Calculated properties

Calculations on GaPtV in P-62m with optB86b-vdW+SOC yield a net magnetization of 0.20 μB/atom.

With r2SCAN meta-GGA, we obtain for LaPdInGa2 in I-4m2 (on the lattice of LaPdHgGa2) a lowest zone-centre optic mode frequency (negative when imaginary) of 33.84 cm^-1.

Calculations on MoSi₂Ti₂ in C2/m with r2SCAN meta-GGA yield a DOS near EF (about ±0.2 eV) of 0.856 states/eV per atom, an orientationally averaged unscreened plasma frequency of 3.644 eV and a mean ρ0 × λ over crystal directions of 12.20 10⁻¹⁶ Ω m².

Calculations on As₂Ni₂Ta in P-3m1 (keeping the HfNi₂As₂ lattice) with r2SCAN meta-GGA yield a calculated Eg of 0.00 eV.

With rVV10, we obtain for Sn4SiS4Se6 in P3m1 a C33 of 33.14 GPa, a C44 of 9.48 GPa and an isotropic Poisson ratio (VRH) of 0.283.

Calculations on AcN₄PZn₂ in I-42m with r2SCAN meta-GGA yield an enthalpy of formation of -0.81 eV/atom.

With DFT (PBEsol), we obtain for MgO₈P₂Sn in C2/m a modulus of rigidity (Hill average) of 60.14 GPa, an isotropic Young's modulus in the Voigt–Reuss–Hill (VRH) scheme of 145.2 GPa, an isotropic Poisson ratio (VRH) of 0.207, a polycrystalline longitudinal sound velocity of 6.370 km s⁻¹ and a transverse acoustic velocity vT in polycrystalline form of 3.871 km s⁻¹.

Calculations on PRbSe₃ in Immm with r²SCANh+SOC yield a calculated Eg of 1.85 eV.